Calculated properties

We ran r2SCAN+rVV10 on the reaction B(C2H5)3(g) + NH2* → NH(B(C2H5)2)* + C2H6(g) (exchange with a surface group; the two bonds swap partners) at a surface Al atom on otherwise H-covered AlN(0001) (H on three top atoms in four, a neighbouring Al bears H, 1.00 nm² cell) (remark: its k-points omit Γ, so the gap may be too wide; the surface rearranged as it relaxed) and found that its pre-reaction HOMO level of the slab relative to E_vac is -7.56 eV, its pre-reaction slab LUMO (vs. vacuum) is -3.35 eV and its vacuum-aligned highest occupied eigenvalue of the slab in the final state without any gas-phase product is -7.04 eV.

When the etch step (*O)3SiF + H2O(g) → (*O)2SiF(OH) + *OH (H2O breaking the Si-O back bond; once the site has reacted with 1 HF) on bare α-quartz SiO2(0001), closed by siloxane bridges (1.44 nm² cell) is calculated with r2SCAN+rVV10 (remark: one edge is a state of the slab's back), the E_HOMO (slab, before reaction, vs. vacuum) is -8.63 eV and the E_LUMO (slab, before reaction, vs. vacuum) is -2.39 eV.

When the etch step (*Ge)3Ge(OH) + H2O(g) → (*Ge)2Ge(OH)2 + *GeH (H2O breaking the Ge-Ge back bond) on slab of Ge(111) whose top-layer atoms are each capped with one H (lateral cell size: 1.25 nm²) is calculated with r2SCAN+rVV10 (remark: its k-points omit Γ, so the gap may be too wide), the E_HOMO (slab, before reaction, vs. vacuum) is -4.75 eV and the E_LUMO (slab, before reaction, vs. vacuum) is -3.27 eV.

When the reaction I* + H* → HI(g) (recombinative desorption) at the two atoms of one dimer (Ge-I and Ge-H) on silicon (001)-2x1 passivated with chlorine except at the sites involved (computational cell spanning 2.36 nm^2) is calculated with r2SCAN+rVV10 (remark: its k-points omit Γ, so the gap may be too wide), the pre-reaction HOMO level of the slab relative to E_vac is -6.31 eV, the pre-reaction slab LUMO (vs. vacuum) is -4.46 eV and the vacuum-aligned highest occupied eigenvalue of the slab in the final state without any gas-phase product is -6.19 eV.

We ran r2SCAN+rVV10 on the etch step F2(g) → F (on a further Si and a further Si) + F (on the site's own Si), with the surface's Si-Si parted (the first reaction of F2 near the Si-Si dimer bond of (*Si)2(*SiH)SiH; biaxially strained by +2%) on hydrogen-passivated Si(100)-2×1 surface with one hydrogen atom on each dimer atom (lateral cell size: 1.23 nm²) (remark: its k-points omit Γ, so the gap may be too wide) and found that its E_HOMO (slab, before reaction, vs. vacuum) is -5.44 eV and its E_LUMO (slab, before reaction, vs. vacuum) is -3.79 eV.

When the reaction Al-N-H* + BCl3 → Al-N-BCl2* + HCl (next cycle's ligand exchange; following N-H* + AlMe3 → N-AlMe2* + CH4 and then N-AlMe2* + NH3 → N-AlMe(NH2)* + CH4 and then N-AlMe(NH2)* + NH3 → N-Al(NH2)2* + CH4; the grafted Al is bonded to one N and two NH2 of the surface) on β-Si₃N₄(0001) terminated with 6.0 NH₂ and 6.0 NH groups per nm² (computational cell spanning 1.50 nm^2) is calculated with r2SCAN+rVV10, the pre-reaction HOMO level of the slab relative to E_vac is -4.43 eV, the pre-reaction slab LUMO (vs. vacuum) is -0.80 eV and the change in outward electric dipole moment per cell on forming the activated complex from the unreacted surface is -1.54 e Å.

When the reaction O-SiH3* + H2O → O-SiH2(OH)* + H2 (co-reactant's ligand exchange; following O-H* + SiH3(NiPr2) → O-SiH3* + HNiPr2; the grafted Si is bonded to one O of the surface) on hydroxylated α-Al₂O₃(0001) surface with 15.3 nm⁻² of bridging OH (computational cell spanning 1.37 nm^2) is calculated with r2SCAN+rVV10, the pre-reaction HOMO level of the slab relative to E_vac is -5.83 eV, the pre-reaction slab LUMO (vs. vacuum) is -0.70 eV and the change in outward electric dipole moment per cell on forming the activated complex from the unreacted surface is -0.27 e Å.

We ran r2SCAN+rVV10 on the reaction O-H* + GeF4 → O-GeF3* + HF (first ligand exchange) on hydroxylated monoclinic HfO2(-111), with 2.3 terminal OH and 2.3 bridging OH per nm² (1.31 nm² cell) and found that its vacuum-aligned highest occupied eigenvalue of the slab in the final state without any gas-phase product is -7.61 eV, its post-reaction slab LUMO (vs. vacuum, any volatile product removed) is -2.81 eV and its change in outward dipole moment per cell from the pre-reaction to the post-reaction surface (any gaseous product removed) is -0.42 e Å.

When the etch step CH3F(g) → CH3 (on 1 As) + F (on 1 Ga) (CH3F breaking its C-F bond) on pristine GaAs(110) (lateral cell size: 1.35 nm²) is calculated with r2SCAN+rVV10 (remark: its k-points omit Γ, so the gap may be too wide), the E_HOMO (slab, before reaction, vs. vacuum) is -5.54 eV and the E_LUMO (slab, before reaction, vs. vacuum) is -3.86 eV.